Crystal, System, Theory, Shortest Mo–B bond length between adsorbate and surface [Å], Shortest Mo-Mo bond length at the adsorbate/surface interface [Å], Intramolecular Mo–Cl bond length of the adsorbed species [Å]
MoCl adsorbed on Mo(110) precovered with 23.2 B per nm², 1.12 nm² cell, rev-vdW-DF2, 2.20, 3.02, 2.25